Computed values

ZnTi4N2 (Cmcm), neutral interstitial C atom (C_{i}), 42-atom cell, from the pure elements; SevenNet-0 (machine-learned potential); ΔEf: 0.85 eV
Ni2Y5As (Fmmm), neutral As interstitial (As_{i}), 32-atom cell, from the pure elements; PET-MAD-S 1.6 (machine-learned potential); ΔEf: -1.97 eV